DFT results

Q: What does RPA, on RPBE's structures give for the (201) surface of MgTi3N4 (Cmmm)?
A: The CO adsorption energy E_ads calculated within the random-phase approximation (RPA) is -0.29 eV.

Task: estimate the RPA, on RPBE's structures result for the (111) surface of TmNiC2 (Amm2).
Answer: CO adsorption energy E_ads calculated within the random-phase approximation (RPA) -1.35 eV

Task: estimate the RPA, on RPBE's structures result for the (0001) face of Pt3Sb4Se2 (P31m, No. 157) (remark: relaxed again to a volume 9% larger than its try's).
Answer: CO adsorption energy E_ads calculated within the random-phase approximation (RPA) -0.07 eV

Q: What does RPA, on RPBE's structures give for the (10-10) face of Zr5CSb3 (P63/mcm, No. 193)?
A: The CO adsorption energy E_ads calculated within the random-phase approximation (RPA) is -1.59 eV.